4H-SiC (P6_3mc), point defect Ag(C), at the 2b Wyckoff position with 4 Si nearest neighbours, average distance 1.88 Å by DD-RSH-CAM (remark: a lower state may be missing) → zero-phonon line for hole capture in charge state +1 1.81 eV, Franck–Condon relaxation energy on hole trapping by the +1 charge state 0.24 eV, mean energy of the phonons coupled to hole capture by a centre of charge +1 73 meV, classical activation energy for non-radiative capture of a hole by the defect with charge +1 2.50 eV, free-to-bound emission peak (radiative hole capture, initial q = +1) 1.56 eV, spectral width of the emission at T = 300 K (h⁺ capture, initial q = +1) 0.33 eV